According to HSE06 on r2SCAN geometries, a Ga atom (bonded to 4 O; 3.51 Å from the defect) at an O vacancy (charge 0; the missing O was bonded to 1 In, 1 Ga and 2 Zn; nearest metals Ga at 1.5 Å, Zn at 1.7 Å, In at 2.3 Å, Zn at 2.6 Å and Zn at 3.3 Å) in InGaZnO$_{4}$ in the amorphous phase (remark: such values missed their lab check; a learned potential made the glass) has a ⁷¹Ga quadrupolar coupling constant C_Q of -12.9 MHz.
At the r2SCAN+rVV10 level, MeOH adsorbed on α-cristobalite SiO2(101) with 4.9 F per nm² (molecularly adsorbed at 0.61 per nm²) shows a smallest interatomic distance between non-bonded adsorbate O and surface Si atoms of 3.11 Å, a largest C-O bond length change upon adsorption of 0.008 Å, a largest C-H bond length change upon adsorption of -0.002 Å and a largest O-H bond length change upon adsorption of 0.002 Å.
At the rev-vdW-DF2 level, the reaction CHC* → C2* + H* on Ru(0001) precovered with 3.9 O per nm² (1.02 nm² cell) (remark: not checked against measurements) shows a ΔE$_{rxn}$ (species adsorbed separately) of 0.75 eV.
According to r2SCAN+rVV10, the reaction Hf* + 4 F* + 2 Hdmae(g) → Hf vacancy + HfF2(dmae)2(g) + 2 HF(g) (dmae = 2-dimethylaminoethoxide) at a top Hf atom (originally bonded to already come out onto the surface, 6.3 Å from its site, and has 6 F) on fluorinated m-HfO$_{2}$($\bar{1}$11) with 18.3 F/nm² (for a reconstructed variant of the surface, lateral cell area 1.31 nm²) (remark: this method missed its lab check on which materials etch; the last uptake includes an O atom's return to its site; the surface has many rebuilt forms, and lower ones may exist; the surface is metastable, as it has a lower form) has an overall ΔE per removed atom of 2.45 eV.